Computed values

DFT-r2SCAN predicts that Rb2CuNbOTe3 in #14 has a bulk modulus of 17 GPa. DFT-r2SCAN gives Ru2Be in #164 a formation energy of 0.10 eV per atom. DFT-HSE06 predicts that CuTaO3 in C2/m has a formation energy of -2.20 eV per atom. r2SCAN+rVV10 gives InAl4Sb4As in #160 a shear modulus of 31 GPa and a Young's modulus of 80 GPa. r2SCAN+rVV10 predicts that the (11-2) surface of HgIn6Te4 in P-1 has a surface energy of 0.37 J/m². DFT-r2SCAN gives PdO2 in Pnnm a calculated band gap of 0.43 eV. r2SCANh predicts that FrRb11(OCN)12 in #5 has a calculated band gap of 5.93 eV. r2SCAN+rVV10 predicts that a (10-2) slab of HfSe3 (hafnium triselenide) in #11 has a surface energy of 0.37 J/m².